Simulation summary

formula & space group & case & functional & remark & result \\
\hline
GaSb & #216 & struck Ga lattice atom, PKA bonded to 4 Sb, 144-atom supercell, T = 0 K, recoil about 3° off [100] and 53° from the direction to a bonded neighbor, impact parameter 2.0 Å with the Sb atom 4.7 Å ahead, single trajectory at a PKA energy of 13.1 eV & RPBE on r²SCAN geometries & not checked against measurements & potential energy over the perfect crystal's (at the trajectory's highest frame) 10.02 eV \\
WSe2 & - & recoiling Se atom, 2H polytype, bonded to 3 W, 150-atom cell at 0 K, at r2SCAN+rVV10's lattice, kicked along [-1 0.04 0.96 0.42], 4° from pointing at a bonded neighbour, on a line that passes 0.2 Å from the W atom 2.5 Å ahead, one trajectory after a recoil of 35.7 eV & r²SCAN molecular dynamics & - & potential energy over the perfect crystal's (at 6.09 fs) 3.94 eV; potential energy over the perfect crystal's (at 8.71 fs) 10.24 eV; potential energy over the perfect crystal's (at 13.78 fs) 25.88 eV; potential energy over the perfect crystal's (at 20.2 fs) 12.35 eV; potential energy over the perfect crystal's (at 27.22 fs) 5.02 eV; potential energy over the perfect crystal's (at 42.18 fs) 9.32 eV \\
MoS2 & - & recoiling Mo atom, 2H polytype, bonded to 6 S, 150-atom cell at 0 K, at r2SCAN+rVV10's lattice, kicked along [0.69 0.31 -1 -0.51], 31° from pointing at a bonded neighbour, on a line that passes 1.2 Å from the S atom 2.1 Å ahead, one trajectory after a recoil of 22.6 eV & PBEsol on r²SCAN geometries & not checked against measurements & potential energy over the perfect crystal's (at the trajectory's highest frame) 16.37 eV \\
Sb2Te3 & - & struck Sb lattice atom, tetradymite structure, PKA bonded to 6 Te, 140-atom supercell at 0 K, r2SCAN+rVV10 lattice, recoil along [-0.38 -0.62 1 0.15], 31° from the nearest bond direction, impact parameter 1.5 Å with the Te atom 2.6 Å ahead, single trajectory at 7.57 eV recoil energy & PBEsol on r²SCAN geometries & not checked against measurements & potential energy over the perfect crystal's (at the trajectory's highest frame) 5.08 eV \\
SiC & #186 & struck C lattice atom, 4H polytype, single trajectory of a 97.2 eV PKA on one of the inequivalent sites, coordinated by 4 Si, 192-atom supercell at 0 K, recoil direction about 3° from [0001] and 68° from the direction to a bonded neighbor, impact parameter 0.2 Å with the Si atom 3.1 Å ahead & r²SCAN & not checked against measurements & potential energy over the perfect crystal's (at the trajectory's highest frame) 74.59 eV \\
GaN & #186 & struck N lattice atom, WZ, PKA coordinated by 4 Ga, 192 atoms, 0 K, [0.45 -1 0.55 0.56] recoil, 32° to a PKA→bonded neighbor vector, impact parameter b = 1.0 Å for Ga 1.6 Å downrange, single run, E_PKA = 15.7 eV & PBEsol on r²SCAN geometries & not checked against measurements & potential energy over the perfect crystal's (at the trajectory's highest frame) 12.72 eV \\
GaP & #216 & struck Ga lattice atom, one 11.9 eV recoil event along [0.34 0.92 -1] in a 144-atom cell at 0 K, 4-fold coordinated by P, launched 49° from the vector to a bonded neighbour, initial line of flight passing 1.0 Å from the Ga atom 3.7 Å ahead & HSE06 on r²SCAN geometries & not checked against measurements & potential energy over the perfect crystal's (at the trajectory's highest frame) 9.60 eV \\
BN & #216 & struck N lattice atom, single 35.7 eV recoil along [-0.2 -1 -0.57] in a 184-atom cell at 0 K, 4-fold B coordination, launched 29° from the vector to a bonded neighbour, initial line of flight passing 0.8 Å from the B atom 1.4 Å ahead & r²SCAN & not checked against measurements & potential energy over the perfect crystal's (at the trajectory's highest frame) 29.70 eV \\
HfO2 & - & recoiling Hf atom, monoclinic baddeleyite structure, axes a < b < c, β = 99°, bonded to 7 O, 192-atom cell at 0 K, kicked along [-1 -0.09 0.02], 47° from pointing at a bonded neighbour, on a line that passes 0.8 Å from the O atom 3.5 Å ahead, one trajectory after a recoil of 51.4 eV & r²SCAN & not checked against measurements & potential energy over the perfect crystal's (at the trajectory's highest frame) 33.69 eV \\
Si2N2O & - & recoiling O atom, sinoite structure, axes c < b < a, bonded to 2 Si, 200-atom cell at 0 K, kicked about 3° off the line of one of its bonds, towards that neighbour, 3° from pointing at a bonded neighbour, 84° from the c axis, on a line that passes 0.1 Å from the Si atom 1.6 Å ahead, one trajectory after a recoil of 51.4 eV & PBEsol on r²SCAN geometries & not checked against measurements; the pseudopotentials are a few % off in the closest collision & potential energy over the perfect crystal's (at the trajectory's highest frame) 37.21 eV \\
AlF3 & - & struck F lattice atom, α-AlF3, 2-fold coordinated by Al, 176-atom supercell at 0 K, recoil along [-0.81 -0.19 1 0.1], 79° from the nearest bond direction, impact parameter 0.8 Å to the F atom 3.3 Å ahead, single trajectory at 35.7 eV recoil energy & r²SCAN molecular dynamics & - & potential energy over the perfect crystal's (at 2.95 fs) 1.19 eV; potential energy over the perfect crystal's (at 4.14 fs) 2.24 eV; potential energy over the perfect crystal's (at 5.94 fs) 4.43 eV; potential energy over the perfect crystal's (at 9.07 fs) 9.08 eV; potential energy over the perfect crystal's (at 13.95 fs) 17.62 eV; potential energy over the perfect crystal's (at 20.49 fs) 15.99 eV \\
SiO2 & - & struck O lattice atom, α-quartz type, 2-fold Si coordination, 180 atoms per supercell, 0 K, a single 35.7 eV knock-on event about 3° off [10-10], at 28° to the vector to a bonded atom, aimed 0.8 Å wide of the Si atom 1.4 Å downrange & r²SCAN molecular dynamics & - & potential energy over the perfect crystal's (at 2.71 fs) 8.87 eV; potential energy over the perfect crystal's (at 3.83 fs) 14.59 eV; potential energy over the perfect crystal's (at 5.74 fs) 10.45 eV; potential energy over the perfect crystal's (at 8.84 fs) 8.46 eV; potential energy over the perfect crystal's (at 12.82 fs) 13.71 eV; potential energy over the perfect crystal's (at 18.37 fs) 15.09 eV \\
InGaZnO4 & - & struck O lattice atom, layered, Ga/Zn-ordered structure, axes b < a < c, bonded to 3 In and 1 Zn, 182-atom cell at 0 K, kicked along [-0.12 -1 0.98], 48° from pointing at a bonded neighbour, on a line that passes 0.6 Å from the Ga atom 4.5 Å ahead, one trajectory after a recoil of 15.7 eV & r²SCAN molecular dynamics & may be off, as a trajectory didn't conserve energy well & potential energy over the perfect crystal's (at 28.19 fs) 9.43 eV; potential energy over the perfect crystal's (at 41.06 fs) 11.82 eV; potential energy over the perfect crystal's (at 62.84 fs) 11.49 eV; potential energy over the perfect crystal's (at 93.63 fs) 10.85 eV; potential energy over the perfect crystal's (at 138.73 fs) 10.91 eV; potential energy over the perfect crystal's (at 209.39 fs) 9.91 eV \\